First-principles data

According to r2SCAN meta-GGA, VMg2O3 (P-3m1, no. 164) has a formation energy per atom of -2.75 eV per atom.

At the HSE06+D3 level, BiBr2Cl (C2/m, no. 12) shows a formation energy per atom of -0.86 eV per atom.

At the r2SCAN meta-GGA level, CaHo2ZrN4 (Fmm2) shows a formation energy per atom of -1.86 eV per atom.

At the r2SCAN+rVV10 level, RbCdInAs2 (P3m1) (no spin) shows a formation energy per atom of -0.49 eV per atom.

According to r2SCAN+U, V3Ti2Li3O10 (P-1, no. 2) has a formation energy per atom of -2.71 eV per atom.

At the r2SCANh level, Li3Bi2B3O9 (P21/c, no. 14) shows a formation energy per atom of -2.15 eV per atom.

At the r2SCAN+rVV10 level, Hf4C3 (C2/m) shows a formation energy per atom of -1.00 eV per atom.

According to r2SCAN meta-GGA, PtLa2Ge (P21/m, no. 11) has a formation energy per atom of -1.10 eV per atom.

According to r2SCAN+U, NaTiHP2O8 (Pc, no. 7) has a formation energy per atom of -2.52 eV per atom.

In experiments on Al2CaO4 (P21/c), the formation enthalpy is -556.18 kcal/mol (298 K). At the r2SCAN meta-GGA level, Al2CaO4 (Fd-3m, no. 227) shows a formation energy per atom of -3.19 eV per atom.

According to r2SCAN meta-GGA, TiPo (P63/mmc, no. 194) has a formation energy per atom of -0.39 eV per atom.

According to r2SCAN meta-GGA, In2Nb3ZrC2 (P3m1, no. 156) has a formation energy per atom of -0.60 eV per atom.

At the HSE06 hybrid DFT level, Ca5Bi3O (I4/mcm) shows a formation energy per atom of -1.44 eV per atom.

At the r2SCAN meta-GGA level, InAlN2 (I-42d) shows a formation energy per atom of -0.83 eV per atom.

At the r2SCAN meta-GGA level, Er2O2Te (I4/mmm, no. 139) shows a formation energy per atom of -3.31 eV per atom.

According to r2SCAN meta-GGA, GaCuTeS (I212121, no. 24) has a formation energy per atom of -0.46 eV per atom.

According to r2SCAN meta-GGA, Be2MgTe3 (Cmc21, no. 36) has a formation energy per atom of -0.63 eV per atom.

According to r2SCAN meta-GGA, AlTi5Sb2 (I4/mcm, no. 140) has a formation energy per atom of -0.57 eV per atom.

According to r2SCAN+U, Cr2Y2O7 (I41/a, no. 88) has a formation energy per atom of -2.95 eV per atom.

At the r2SCAN+rVV10 level, Cu2TeS2 (C2/m, no. 12) shows a formation energy per atom of 0.00 eV per atom.

According to r2SCAN meta-GGA, CdTm2Ge2 (P4/mbm, no. 127) has a formation energy per atom of -0.78 eV per atom.

According to r2SCAN meta-GGA, Ga2Ag4Na (P42/mnm, no. 136) has a formation energy per atom of -0.04 eV per atom.

According to r2SCAN meta-GGA, Sc2YN3 (P-3m1, no. 164) has a formation energy per atom of -2.05 eV per atom.

At the r2SCAN meta-GGA level, LaSbO4 (P21/c) (no spin) shows a formation energy per atom of -2.41 eV per atom.

At the r2SCAN meta-GGA level, Zr4MgC3 (P63/mmc, no. 194) (nonmagnetic calculation) shows a formation energy per atom of -0.79 eV per atom.

According to r2SCAN+rVV10, Zn3Rb2SiP4 (C222, no. 21) has a formation energy per atom of -0.47 eV per atom.

At the r2SCAN meta-GGA level, In3Pd2La3 (P-62m, no. 189) shows a formation energy per atom of -0.78 eV per atom.

At the r2SCAN meta-GGA level, SnGa3Sc4 (Imm2, no. 44) shows a formation energy per atom of -0.67 eV per atom.

According to r2SCAN+rVV10, Zn3Pr2Ge6 (Cmcm, no. 63) has a formation energy per atom of -0.47 eV per atom.

According to r2SCAN meta-GGA, Sc3SeS2 (P-3m1) has a formation energy per atom of -2.01 eV per atom.

According to r2SCAN meta-GGA, Mg14AlBi (P-6m2) has a formation energy per atom of -0.01 eV per atom.

According to DFT (PBEsol), IrNi3Y2 (R-3m, no. 166) has a formation energy per atom of -0.56 eV per atom.